| formula | symmetry | method | result |
|---|---|---|---|
| Li2SnSe3·7H2O | P-1, No. 2 | r2SCAN+rVV10 shifted to the HSE06 gap | refractive index extrapolated to infinite wavelength 1.91; electronic dielectric constant 3.66; refractive index at a wavelength of 589 nm 2.01; Δn(λ → ∞) 0.162; birefringence at 589 nm 0.236; Abbe number Vd 11 |
| LaMgZn2Al | I-4m2, No. 119 | r2SCAN meta-GGA | elastic shear modulus 45.7 GPa; Young's modulus of elasticity 112 GPa; Poisson's ratio 0.22; calculated density 5.03 g/cm^3; bulk modulus 66.3 GPa; universal anisotropy 0.22 |